Simulation summary

* bare ruthenium(0001), inhibitor layer of 1,2,4-triazole (bound by triazole → C2H3N3*), A = 1.57 nm² per cell: r²SCAN+rVV10 (remark: this method missed its lab check on layers' densities and losses) coverage at saturation, defined by site exhaustion or by further molecules gaining over 1.6 eV less than the first 3.8 molecules per nm²